{"compound": "InGaZnO4 (amorphous, low density, 4.75 g/cm³)", "system": "O atom (bonded to 1 In and 2 Ga; 2.97 Å from the defect) at an O vacancy holding one H (charge -1; as H on metal; the missing O was bonded to 3 In; nearest metals In at 2.0 Å, In at 2.2 Å, In at 2.3 Å, Ga at 3.2 Å and Zn at 3.6 Å)", "method": "LAK on r²SCAN geometries", "remark": "such values missed their lab check; a learned potential made the glass; it may ionize in a larger cell; metals trap two of the electrons, and in HSE06 such forms are almost never as stable as charge +1", "¹⁷O quadrupole coupling constant (C_Q) [MHz]": 6.08}